Calculated properties

trigonal CaMg<sub>2</sub>N<sub>2</sub> (space group P-3m1), -2.25% strain along the [0001] axis, no transverse cell relaxation by r2SCAN -> mean distance to the closest neighbouring atom 2.205 Å, shortest N–X distance (X in the first shell) 2.112 Å, maximum first-shell bond length around nitrogen 2.209 Å
orthorhombic LiTlSSe (space group I2<sub>1</sub>2<sub>1</sub>2<sub>1</sub>) by TASK -> hole effective mass (harmonic mean over directions) 0.623 mₑ
trigonal BaPtWO<sub>6</sub> (space group P312) by r2SCAN (remark: doubtful) -> m<sub>e</sub>* 2.36 mₑ
cubic CuAg (space group Fd-3m) by TM (remark: doubtful) -> density of states within about 0.2 eV of the Fermi energy 0.317 states/eV per atom
rhombohedral InAl<sub>4</sub>P<sub>4</sub>As (space group R3m) by HSE06 -> theoretical energy gap 1.93 eV
hexagonal IrB (space group P6<sub>3</sub>/mmc) by LDA -> atomic volume 10.1 Å3/atom
orthorhombic TiAl<sub>5</sub> (space group Amm2) by r2SCAN -> atomic volume 15.9 Å3/atom
orthorhombic Hf<sub>2</sub>TiN<sub>3</sub> (space group Immm) by HSE06 -> minimum optical phonon frequency ω<sub>min</sub> at the Γ point (imaginary modes negative) 131.7 1/cm
monoclinic Gd<sub>2</sub>La<sub>2</sub>ON<sub>3</sub> (space group Pm) by LDA+U -> theoretical energy gap 0.00 eV
orthorhombic Sr<sub>2</sub>MgP<sub>2</sub> (space group Cmc2<sub>1</sub>) by PBEsol -> atomic volume 26.1 Å3/atom
trigonal Au<sub>2</sub>Ga<sub>2</sub>Sn (space group P-3m1) by HSE06 -> atomic volume 21.2 Å3/atom
Ta2W2Al (space group I4/mmm) by PET-OMat-S (machine-learned potential) -> elastic stiffness coefficient c<sub>44</sub> 84.57 GPa, ν<sub>H</sub> 0.333, longitudinal wave velocity of the polycrystalline aggregate 4.608 km s⁻¹, transverse acoustic velocity v<sub>T</sub> in polycrystalline form 2.305 km s⁻¹, Debye characteristic temperature from elastic data 300.5 K